Ti in P6$_3$/mmc, Os substituting for Ti at the I2 intrinsic stacking fault on (0001) by r²SCAN (remark: this method probably overstates the magnetism) → m_Os at the fault-plane nearest site 0.00 μB